Calculated properties

At the rev-vdW-DF2//r2SCAN+rVV10 level, a neutral Ge atom on Si's site in Cl-covered Si(110) (1.25 nm² surface cell) (remark: r2SCAN+rVV10 missed its lab check; includes the strain of a crowded layer) shows a surface segregation energy referenced to layer 6, negative if favored of 0.30 eV, a total-energy difference E_2nd layer − E_6th layer of -0.03 eV, a segregation energy from the sixth atomic layer to the third atomic layer, negative if favourable of 0.01 eV and an energy of the atom in the fourth layer relative to the sixth layer of 0.00 eV.
At the RPBE//r2SCAN+rVV10 level, a neutral Si atom on Ga's site in clean GaAs(110) (1.35 nm² cell) (remark: r2SCAN+rVV10 missed its lab check; may include the trapping of the dopant's carrier) shows a surface segregation energy referenced to layer 6, negative if favored of -0.63 eV, a total-energy difference E_2nd layer − E_6th layer of -0.39 eV, a segregation energy from the sixth atomic layer to the third atomic layer, negative if favourable of -0.35 eV and an energy of the atom in the fourth layer relative to the sixth layer of -0.18 eV.
According to rev-vdW-DF2//r2SCAN+rVV10, a neutral N atom on Si's site in H-covered Si(110) (1.25 nm² cell) (remark: r2SCAN+rVV10 missed its lab check; includes a rearrangement of the surface) has a surface segregation energy referenced to layer 6, negative if favored of -1.08 eV, a total-energy difference E_2nd layer − E_6th layer of -0.45 eV, a segregation energy from the sixth atomic layer to the third atomic layer, negative if favourable of 0.04 eV and an energy of the atom in the fourth layer relative to the sixth layer of 0.00 eV.
At the rev-vdW-DF2//r2SCAN+rVV10 level, a neutral Mg atom on Ga's site in clean GaN(101̄0) with its in-plane lattice constants changed by +3.0% (1.40 nm² surface cell) (remark: r2SCAN+rVV10 missed its lab check; a carrier lies partly on the slab's underside; its electronic state is in doubt; may include the trapping of the dopant's carrier) shows a surface segregation energy referenced to layer 6, negative if favored of -0.71 eV, a total-energy difference E_2nd layer − E_6th layer of 0.18 eV, a segregation energy from the sixth atomic layer to the third atomic layer, negative if favourable of -0.35 eV and an energy of the atom in the fourth layer relative to the sixth layer of 0.04 eV.
According to rev-vdW-DF2//r2SCAN+rVV10, a neutral Sb atom on Si's site in H-covered Si(110) (1.25 nm² cell) (remark: r2SCAN+rVV10 missed its lab check) has a segregation energy from the sixth atomic layer to the top atomic layer (negative if favourable) of 0.46 eV, a segregation energy from the sixth atomic layer to the second atomic layer (negative if favourable) of 0.07 eV, a segregation energy from the sixth atomic layer to the third atomic layer (negative if favourable) of 0.02 eV, a segregation energy from the sixth atomic layer to the fourth atomic layer (negative if favourable) of -0.01 eV and a segregation energy from the sixth atomic layer to the top atomic layer, with that site's H gone to the gas as ½ H2 (negative if favourable) of -1.17 eV.
According to rev-vdW-DF2//r2SCAN+rVV10, a neutral Bi atom on Si's site in H-covered Si(110) (1.25 nm² surface cell) (remark: r2SCAN+rVV10 missed its lab check) has a surface segregation energy referenced to layer 6, negative if favored of 0.04 eV, a total-energy difference E_2nd layer − E_6th layer of -0.01 eV, a segregation energy from the sixth atomic layer to the third atomic layer, negative if favourable of 0.00 eV, an energy of the atom in the fourth layer relative to the sixth layer of -0.02 eV and a segregation energy from the sixth atomic layer to the top atomic layer, with that site's H gone to the gas as ½ H2 (negative if favourable) of -1.53 eV.
At the RPBE//r2SCAN+rVV10 level, a neutral Be atom on Ga's site in clean (101̄0) face of GaN (1.32 nm² surface cell) (remark: r2SCAN+rVV10 missed its lab check; a carrier lies partly on the slab's underside; may include the trapping of the dopant's carrier) shows a surface segregation energy referenced to layer 6, negative if favored of -1.27 eV, a total-energy difference E_2nd layer − E_6th layer of -0.22 eV, a segregation energy from the sixth atomic layer to the third atomic layer, negative if favourable of -0.30 eV and an energy of the atom in the fourth layer relative to the sixth layer of -0.03 eV.
At the HSE06-D3(BJ)//r2SCAN+rVV10 level, a neutral P atom on As's site in clean (110) face of GaAs (1.35 nm² surface cell) (remark: r2SCAN+rVV10 missed its lab check) shows a surface segregation energy referenced to layer 6, negative if favored of 0.17 eV, a total-energy difference E_2nd layer − E_6th layer of -0.01 eV, a segregation energy from the sixth atomic layer to the third atomic layer, negative if favourable of 0.03 eV and an energy of the atom in the fourth layer relative to the sixth layer of 0.00 eV.